Calculated properties

crystal; symmetry; case; method; result
Mg4H2O5; P-3m1, #164; two-dimensional crystal, 2 monolayers; r2SCAN+rVV10; directionally averaged hole effective mass (harmonic mean) 0.798 m0
ordered Ga0.5Al0.5P0.75As0.25; Cm, #8; -; r²SCAN; directionally averaged hole effective mass (harmonic mean) 0.245 m0
TlInTe5 (thallium indium telluride); I-4, #82; -; LDA (VWN); directionally averaged hole effective mass (harmonic mean) 0.196 m0
WSSe; P-3m1; -; WC; directionally averaged hole effective mass (harmonic mean) 0.751 m0
K4Ag2SbBi; Amm2, #38; -; PBE; directionally averaged hole effective mass (harmonic mean) 1.288 m0
ordered HfSn0.5Si0.5O4; I-4m2, #119; -; PBE; "directionally averaged hole effective mass (harmonic mean) 3.716 m0; Young's modulus E in the Hill approximation 174.8 GPa; highest Γ-point phonon frequency of the simulation cell 907.0 1/cm"
ordered W0.5Mo0.5Te2; Cm, #8; two-dimensional crystal, 1 layer thick; vdW-DF-cx; directionally averaged hole effective mass (harmonic mean) 0.539 m0
Li3Cl2I; I4/mmm, #139; -; LAK; directionally averaged hole effective mass (harmonic mean) 0.665 m0